Calculated properties

At the HSE06 level, interstitial O in non-crystalline In-Ga oxide of metal ratio In:Ga = 1:5 (peroxo species when q = 0, r(O–Ga) = 1.93, 2.01 Å and, for the partner atom, r(O′–Ga) = 1.94, 2.18 Å) (remark: a learned potential made the glass; not checked against measurements, and a related check on crystals missed; a single hole may be bound too weakly; one site in one model) shows a correlation energy U of -1.01 eV. At the TASK level, interstitial O near the interface of amorphous Al2O3 on amorphous InGa3Zn2O8 (1.6 Å into the amorphous InGa3Zn2O8 from interface 2, bonded to 1 O at charge +2, bonded to 2 Ga + 1 Zn at charge -2) (remark: one site in one model; includes a wider rearrangement of the stack; the same calculation in HSE06 missed its lab check) shows a U_eff (q = 0) of 0.55 eV and a U_eff (q = -1) of -0.59 eV. According to HISS, an interstitial O2 molecule in amorphous In-Ga-Zn oxide (In:Ga:Zn = 5:1:3) (at a site beside a void where it rests at charge 0 as a triplet O2 molecule, with O bonded to no metal, and O bonded to In at 2.59 Å) (remark: a learned potential made the glass; not checked against measurements, and a related check on crystals missed; one site in one model) has a correlation energy U of 0.54 eV. According to HSE06+D3(BJ), interstitial H near the interface of h-BN on monolayer MoS2 (3.6 Å into the h-BN from interface 2, bonded to 1 N at charge +1, bonded to 2 B at charge -1) (remark: one site in one model; includes a wider rearrangement of the stack; not converged with the cell's size; this method missed its lab check) has a U_eff (q = 0) of -1.45 eV. At the TASK level, an N vacancy near the interface of Si3N4 on Si(001) (4.3 Å into the amorphous Si3N4 from interface 2, at a site bonded to 3 Si) (remark: one site in one model; the same calculation in HSE06 missed its lab check) shows a U_eff (q = 0) of 0.97 eV. According to DD-PBE0, nitrogen substituting for oxygen in amorphous indium gallium zinc oxide (In:Ga:Zn = 2:3:1) (at an O site with original Ga–O bonds of 1.94 and 2.06 Å and In–O bonds of 2.23 and 2.37 Å) (remark: a learned potential made the glass; not checked against measurements, and a related check on crystals missed; a single hole may be bound too weakly; one site in one model) has a correlation energy U of -1.05 eV. According to HISS, near-interface oxygen vacancy in a-Al2O3/a-InGaZn4O7 (site with 1 Al, 1 In and 1 Zn neighbors in amorphous InGaZn4O7, 0.2 Å away from interface 2) (remark: one site in one model; a lower structure may be missing; the same calculation in HSE06 missed its lab check) has a U_eff (q = +1) of -0.96 eV. According to HSE06, the O2 interstitial in amorphous InGaZnO4 (at a site beside a void where it rests at charge 0 as a triplet O2 molecule, with O bonded to Zn at 2.47 Å, and O bonded to In at 2.52 Å, In at 2.59 Å) (remark: a learned potential made the glass; not checked against measurements, and a related check on crystals missed; one site in one model) has a correlation energy U of 0.29 eV. According to HISS, interstitial O in amorphous In-Ga-Zn oxide (In:Ga:Zn = 1:3:6) (at a site where it rests at charge 0 as a peroxide ion, with O bonded to Ga at 1.93 Å, Ga at 1.95 Å, and O bonded to Zn at 1.97 Å, Zn at 2.05 Å) (remark: a learned potential made the glass; not checked against measurements, and a related check on crystals missed; a single hole may be bound too weakly; one site in one model; includes a lasting rearrangement of the glass) has a correlation energy U of -0.03 eV. At the r²SCAN level, substitutional N on the O site in amorphous In-Zn-O (In:Zn = 2:1) (original O-site coordination: 1 Zn + 2 In at 1.90, 2.05 and 2.08 Å, respectively) (remark: a learned potential made the glass; not checked against measurements, and a related check on crystals missed; a single hole may be bound too weakly; one site in one model; includes a lasting rearrangement of the glass) shows a correlation energy U of -0.16 eV. At the HSE06 (relaxed in HSE06) level, nitrogen substituting for oxygen in amorphous indium gallium zinc oxide (In:Ga:Zn = 2:2:1) (original O-site coordination: 1 Ga + 2 In at 1.89, 2.08 and 2.09 Å, respectively) (remark: a learned potential made the glass; not checked against measurements, and a related check on crystals missed; one site in one model) shows a correlation energy U of -1.15 eV. According to HSE06, a peroxide defect formed by hole self-trapping (charge state +2) in amorphous In-Ga-Zn-O (In:Ga:Zn = 3:1:2) (on atoms within a few Å of an O site at the top of the valence band, originally bonded to Ga at 1.86 Å, Zn at 1.98 Å, Zn at 2.16 Å, In at 2.21 Å) (remark: a learned potential made the glass; not checked against measurements, and a related check on crystals missed; a single hole may be bound too weakly; one site in one model) has a correlation energy U of -0.33 eV. At the TASK level, near-interface oxygen vacancy in a-Al2O3/a-SiO2 (interface 1, depth 2.6 Å into a-Al2O3, 3 aluminum neighbors) (remark: one site in one model; a nearby site is lower; a lower state of another sort isn't counted; not converged with the cell's size; a lower structure may be missing; the same calculation in HSE06 missed its lab check) shows a U_eff (q = +1) of 1.11 eV. According to TASK, a missing O atom near the interface of Al2O3 on In0.5Ga0.5As(001) terminated by cations (5.8 Å into the amorphous Al2O3 from interface 2, the lower cation-terminated (001) face of In0.5Ga0.5As against Al2O3, at a site bonded to 3 Al) (remark: one site in one model; a nearby site is lower; a lower state of another sort isn't counted; not converged with the cell's size; a lower structure may be missing; the same calculation in HSE06 missed its lab check) has a U_eff (q = +1) of 0.43 eV. At the HISS level, substitutional N on the O site in amorphous Ga-Zn-O (Ga:Zn = 1:5) (at the oxygen site with four zinc nearest neighbours at 1.85, 1.94, 2.02 and 2.44 Å prior to defect formation) (remark: a learned potential made the glass; not checked against measurements, and a related check on crystals missed; a single hole may be bound too weakly; one site in one model; includes a lasting rearrangement of the glass) shows a correlation energy U of 0.27 eV. According to TASK, H interstitial near the GeO2–Ge(001) interface (2.4 Å inside a-GeO2 from interface 1, O coordination number 1 (q = +1) and 1 (q = -1)) (remark: one site in one model; the H stays a proton, with its electrons on the stack's own atoms; its depth differs with its charge; the same calculation in HSE06 missed its lab check) has a U_eff (q = 0) of 0.68 eV.